[r2SCAN] Ba3Pd7Ag2 (space group R-3m): first-neighbor distance r(Pd–Ag) = 2.77 Å, distance between nearest palladium atoms = 2.80 Å, first-neighbor distance r(Ba–Pd) = 3.21 Å, first-neighbor distance r(Ba–Ag) = 3.27 Å
[r²SCAN+rVV10] C6H5BF2O2 (space group P21/c, monoclinic): CBM effective mass = 3.50 mₑ
[r2SCAN] SrAu2Ge2 (space group I4/mmm): position of the reflectivity dip = 620 nm, reflectivity at the dip wavelength = 42 %
[r2SCAN] Cu2Cr3TaS8 (space group Pm, monoclinic): magnitude of the spin contribution to the chromium magnetic moment in the presence of SOC = 2.63 μB
[r2SCAN] MgHf3Zr2N6 (space group C2/m, monoclinic): unscreened Drude plasma energy = 4.28 eV, lowest principal unscreened plasma frequency = 3.37 eV, energy of the lowest-lying plasmon = 2.82 eV, extent of the optically clear region above the plasmon energy = 0.00 eV, LSPR quality factor −ε′/ε″ (λ = 633 nm) = 1.6, percentage of solar radiation absorbed by an opaque slab = 32 %
[r2SCAN] Cu4AuZn4 (space group I4/mmm, tetragonal): interband ε2 at 0.5 eV = 58, interband ε2 at 0.75 eV = 24, interband ε2 at 1 eV = 11, interband ε2 at 1.25 eV = 6.6, interband ε2 at 1.5 eV = 3.7, interband ε2 at 2 eV = 4.5
[r²SCAN+rVV10] CaSnSe2 (space group R-3m, rhombohedral): first-neighbor distance r(Ca–Se) = 2.96 Å, first-neighbor distance r(Sn–Se) = 3.02 Å
[r2SCAN] NiPd (space group R-3m, rhombohedral): Ni 3d projected DOS at the Fermi level (states/eV per Ni atom) = 0.39, Pd 4d projected DOS at the Fermi level (states/eV per Pd atom) = 0.40
[r²SCAN+rVV10] Ba3Sr2Sb3 (space group P63/mcm, hexagonal): number of interstitial electrons per formula unit = 0.30
[HSE06] Ra3Am2O5Te (space group Pmmm, orthorhombic): calculated band-gap energy = 2.41 eV
[r2SCAN] MnCoNiGa (space group F-43m, cubic) (remark: metallic, and in good metals electrons carry most of the heat): B/G = 1.88, longitudinal wave velocity = 6.01 km/s, shear wave velocity = 3.35 km/s, mean sound speed = 3.73 km/s, Debye temperature θD = 488 K, κ_min = 1.4 W/m·K
[r2SCAN] Fe2Pd5Cu (space group I4/mmm, tetragonal): Bader partial charge averaged over Fe sites = 0.82 e, Bader partial charge averaged over Pd sites = -0.35 e, Bader partial charge averaged over Cu sites = 0.13 e
[r2SCAN] Sr2NiPd2 (space group Immm, orthorhombic): ρλ figure of merit along the worst transport axis = 41.5 ×10⁻¹⁶ Ω m²
[r2SCAN] CsCl-type LuZn: CIELAB lightness = 77, CIE a* = -1, CIE b* = 2, colour coordinate C* (CIELAB) = 2
[r²SCAN+U] Ra2Fe(HP2O7)(P2O7) (space group P1, triclinic): electron occupation of the 3d subshell per iron atom = 5.6, Fe 3d-band center vs. VBM (occupied states) = -5.70 eV, electron occupation of the 1s subshell per hydrogen atom = 0.4, H 1s-band center vs. VBM (occupied states) = -8.24 eV, electron occupation of the 3p subshell per phosphorus atom = 1.1, P 3p-band center vs. VBM (occupied states) = -5.32 eV
[r2SCAN] Mg5Ru (space group C2/m, monoclinic): real part of the dielectric function at 633 nm = 1.0, Im(ε) at 633 nm = 20
[r²SCAN+rVV10] guanine (C5H5N5O) (space group P21/c): energy separation between the two highest valence bands = 0.00 eV
[r2SCAN] CsTlTiO3 (space group Cmcm, orthorhombic): first-neighbor distance r(Ti–O) = 1.74 Å, first-neighbor distance r(Tl–O) = 2.50 Å, first-neighbor distance r(Cs–O) = 3.06 Å
[r2SCAN] BaCuO2(O2) (space group P-1, triclinic): mean Bader atomic volume of barium = 25.1 Å³, mean Bader atomic volume of copper = 10.5 Å³, mean Bader atomic volume of oxygen = 13.5 Å³
[r²SCAN+rVV10] MnGaSe3 (space group C2/m, monoclinic): Se 4p-band center vs. VBM (occupied states) = -2.82 eV
[r²SCAN+rVV10] CsKMg2Bi2 (space group P4mm, tetragonal): calculated minimum direct band gap with spin-orbit coupling = 0.39 eV
[r2SCAN] Pd6PtSn12 (space group R-3, rhombohedral), Mössbauer hyperfine parameters of 119Sn: average isomer shift relative to CaSnO3 or SnO2 = 2.12 mm/s
[HSE06] Li3Y(BO3)2 (space group P21/c, monoclinic): calculated band-gap energy = 6.98 eV
[r2SCAN] BaIr2Al3 (space group Cmcm): shear modulus = 52.9 GPa, Young's modulus E = 137 GPa, Poisson ratio = 0.30, ρ = 8.46 g cm⁻³, incompressibility K = 108 GPa, A^U = 0.92
[r2SCAN] Ba6AgZn5 (space group Cmmm): intensity reflection coefficient at 450 nm = 60 %, intensity reflection coefficient at 550 nm = 53 %, intensity reflection coefficient at 633 nm = 44 %, intensity reflection coefficient at 650 nm = 45 %
[r2SCAN] NaYbSiO4 (space group Pnma, orthorhombic): VB effective density of states at 300 K = 1e+20 per cm³, ΔE to next VB (same spin) = 0.00 eV, separation of the valence-band edges of the two spin channels = 0.33 eV
[r2SCAN] AgGaSeS (space group I212121): hole effective mass along [001] = 0.68 mₑ, effective hole mass parallel to b = 1.1 mₑ, a-axis hole effective mass = 1.2 mₑ
[r²SCAN with spin–orbit coupling] Tl3Cd2I7 (space group Pbam, orthorhombic): spin splitting ΔEVB = 0.00 meV, valence-band spin-splitting constant = 0.00 eV Å, CB spin splitting = 0.00 meV, spin-splitting coefficient αCB = 0.00 eV Å
[r2SCAN] Y4(Te4O10)(SO4)4 (space group P-1, triclinic): Bader partial charge averaged over Y sites = 2.38 e, Bader partial charge averaged over Te sites = 2.42 e, Bader partial charge averaged over S sites = 4.14 e, Bader partial charge averaged over O sites = -1.37 e
[r2SCAN] CuFeS4 (space group P2/m): electron occupation of the 3d subshell per copper atom = 9.6, occupied Cu 3d band center relative to the Fermi level = -2.84 eV, electron occupation of the 3d subshell per iron atom = 6.8, occupied Fe 3d band center relative to the Fermi level = -1.94 eV, electron occupation of the 3p subshell per sulfur atom = 4.4, occupied S 3p band center relative to the Fermi level = -4.96 eV
[r²SCAN+rVV10] NaCuIn2Se4 (space group I-4, tetragonal): first-neighbor distance r(Cu–Se) = 2.43 Å, first-neighbor distance r(In–Se) = 2.60 Å, first-neighbor distance r(Na–Se) = 2.75 Å
[r2SCAN] V2Mn3Al (space group P4/mmm, tetragonal): first-neighbor distance r(V–Mn) = 2.57 Å, first-neighbor distance r(Mn–Al) = 2.65 Å